Calculated properties

1. orthorhombic ZnSnN2(010) (Pna2_1), film 10.1 angstroms in thickness: HSE12s theoretical energy band gap 1.57 eV